Simulation summary

* MgGeP2 in I-42d, (110) surface, 8.2 Å film: SCAN (remark: doubtful: it includes the strain energy of another functional's geometry) surface energy σ 0.8 J m⁻²
* trigonal In2Ga3YN6 in P3m1, no. 156, C substitutional on N (C_{N}) (site 1 of 6), 16.7% C: B3LYP calculated occupied-unoccupied gap 0.000 eV
* trigonal Mg3Cd3SeTe5 in P3m1, no. 156: MACE-MPA-0 (machine-learned potential) C44 10.07 GPa
* B2 MgSc in Pm-3m, (110) surface, 5.0 Å film: WC (remark: doubtful: it includes the strain energy of another functional's geometry) surface energy σ 1.0 J m⁻²
* trigonal Ga4Al2N5P in P3m1, no. 156, neutral N vacancy (V_{N}) (site 5 of 5), 36-atom cell, from the pure elements: r2SCAN (remark: doubtful: it includes the strain energy of another functional's geometry) ΔEf 5.8 eV
* orthorhombic LaCu3Ni2 in Cmmm, no. 65: LDA compression modulus 144 GPa
* tetragonal Mg2CdZnO4 in P4/mmm, no. 123, P substitutional on O (P_{O}) (next to 2 Cd and 4 Mg), 1 in 16: LDA (remark: doubtful: it includes the strain energy of another functional's geometry) substitutional energy 7.3 eV
* trigonal CdZnSe2 in P3m1, no. 156, (11-20)-oriented surface, 4.2 Å film: LDA E_vac − E_VBM 6.1 eV